First-principles data

TaNb2W5 [No. 139], Sc_Ta defect, 1 out of 4; r2SCAN+SOC; density of states within about 0.4 eV of the Fermi energy: 0.602 states/eV per atom
Hf2Ta2NbC5 [No. 139], neutral V_Ta defect, calculated in a cell of 50 atoms; HSE; density of states within about 0.4 eV of the Fermi energy: 0.192 states/eV per atom
Ta2RuCo5 [No. 65], Pd_Ru defect, 1 out of 4; GGA-PBEsol; density of states within about 0.4 eV of the Fermi energy: 1.073 states/eV per atom
Hf3ZrS5Te3 [No. 156]; r2SCAN+D3(BJ)-ATM; density of states within about 0.4 eV of the Fermi energy: 0.200 states/eV per atom